Zr3Ti2Ga3 in P63/mcm / r²SCAN (remark: the magnetic order is undecided) / total magnetic moment per atom 0.2 Bohr magnetons per atom
TiGeO4 in P-42_1m, tetragonal / r²SCAN / ρ_calc 5.17 g/cm^3 / energy above the lowest-energy combination of other phases 49 meV atom⁻¹ / energy of cohesion 5.84 eV per atom
Cs3Sb2I9 in P63/mmc, (21-30) surface / r²SCAN (remark: perhaps lowered by a distortion) / surface energy per unit area 0.1 J/m²
FeB in Cmcm, u: 6.6, double counting: fixed, bands: r2scan, kelvin: 600 / r2SCAN+DMFT at 600 K with U = 6.6 eV and a fixed double counting / magnetic-ion character at the poorer band edge in DMFT, set to 0 if gapless or if a wide band determines the gap 0.00 %